Calculated properties

Au2Si2Y [I4/mmm], sheared by +4.5% between the [110] and [001] axes by r2SCAN meta-GGA -> electronic density of states near the Fermi level (within about 0.2 eV) 0.224 states/eV per atom, strain energy 7.521 meV atom⁻¹, shear stress σ_s 2.940 GPa